First-principles data

Calculations on Mg5PdAu4 [P4/mmm] with r²SCAN yield a L* value of 94, a redness (a*) of 0.00, a CIELAB yellow-blue coordinate b* of 3 and a C* (CIELAB color) of 3.

Calculations on orthorhombic Sn3Pd5 [Cmmm] with r²SCAN yield a L* value of 79, a redness (a*) of -1, a CIELAB yellow-blue coordinate b* of 11 and a C* (CIELAB color) of 11.

With r²SCAN, we obtain for tetragonal Pd15HfMg4 [P4/mmm] a L* value of 79, a redness (a*) of 0.00, a CIELAB yellow-blue coordinate b* of -5 and a C* (CIELAB color) of 5.

With r²SCAN, we obtain for ZrCuAl [Imm2] a L* value of 74, a redness (a*) of 0.00, a CIELAB yellow-blue coordinate b* of 5 and a C* (CIELAB color) of 5.

With r²SCAN, we obtain for tetragonal Pt4RuNb5 [P4/mmm] a L* value of 83, a redness (a*) of -1, a CIELAB yellow-blue coordinate b* of 6 and a C* (CIELAB color) of 6.

Calculations on tetragonal GaPd7P2 [I4/mmm] with r²SCAN yield a L* value of 81, a redness (a*) of 1, a CIELAB yellow-blue coordinate b* of 8 and a C* (CIELAB color) of 8.

With r²SCAN, we obtain for tetragonal Ir4YCaGe4 [P4/mmm] a L* value of 72, a redness (a*) of 2, a CIELAB yellow-blue coordinate b* of 5 and a C* (CIELAB color) of 5.

With r²SCAN, we obtain for Ba2In6Sn3 [P-62m] a L* value of 84, a redness (a*) of 0.00, a CIELAB yellow-blue coordinate b* of -2 and a C* (CIELAB color) of 2.

With r²SCAN, we obtain for orthorhombic AlZn2Au2 [Pmmn] a L* value of 89, a redness (a*) of 0.00, a CIELAB yellow-blue coordinate b* of 14 and a C* (CIELAB color) of 14.

With r²SCAN, we obtain for ZrPd7 [Fm-3m] a L* value of 82, a redness (a*) of -6, a CIELAB yellow-blue coordinate b* of 9 and a C* (CIELAB color) of 11.

With r²SCAN, we obtain for FeCo2AuN [P4/mmm] a L* value of 76, a redness (a*) of 0.00, a CIELAB yellow-blue coordinate b* of 2 and a C* (CIELAB color) of 2.

With r²SCAN, we obtain for trigonal YBa3Sb2O9 [P-3m1] a L* value of 39, a redness (a*) of 5, a CIELAB yellow-blue coordinate b* of 0.00 and a C* (CIELAB color) of 5.

With r²SCAN, we obtain for hexagonal Ga3PdNb2 [P63/mmc] a L* value of 78, a redness (a*) of -1, a CIELAB yellow-blue coordinate b* of 2 and a C* (CIELAB color) of 3.

With r²SCAN, we obtain for hexagonal AlRuU [P-62m] a L* value of 79, a redness (a*) of 1, a CIELAB yellow-blue coordinate b* of 1 and a C* (CIELAB color) of 1.

Calculations on monoclinic Sc3AsOS [P21/m] with r²SCAN yield a L* value of 57, a redness (a*) of 1, a CIELAB yellow-blue coordinate b* of 0.00 and a C* (CIELAB color) of 1.

With r²SCAN, we obtain for hexagonal Ga6Au3Y2 [P-62m] a L* value of 77, a redness (a*) of 2, a CIELAB yellow-blue coordinate b* of -7 and a C* (CIELAB color) of 7.